When Be_Si in ditantalum silicide (Ta₂Si) [I4/mcm] (6.25% Be) is calculated with MVS, the density of states within about 0.4 eV of the Fermi level is 0.481 states/eV per atom.
We ran HSE06 on the (112̄0) surface of KLaSSe [R3m] (6.5 Å film) and found that its ionization potential is 4.65 eV.
When Ag15HgAl8 [C2/m] is calculated with r²SCAN+D4, the density of states within about 0.4 eV of the Fermi level is 0.239 states/eV per atom.
We ran PBEsol on V_Nb⁰ (site 3 of 5) in Nb₁₄WZn [P4/mmm] (32-atom cell, from the pure elements) and found that its defect formation energy is 2.36 eV.
When Ge substituting for Se in wurtzite ZnSe [P63mc] (1 in 18) is calculated with r²SCAN+D3(BJ)-ATM, the net spin moment of the cell is 2 μB and the largest spin moment on one atom is 0.445 μB.
We ran LDA on the (112̄0) surface of BaIrRhCu [R3m] (8.7 Å film) and found that its net moment is 0.00 μB per atom.
When VCo2Ga3 [P4/mmm] is calculated with SOGGA (remark: doubtful: it includes the strain energy of another functional's geometry), the energy of formation is -0.32 eV per atom.
When the (001) surface of Hf2Zn3 [Cmcm] (6.3 Å film) is calculated with HSE06, the density of states within about 0.2 eV of the Fermi level is 0.748 states/eV per atom.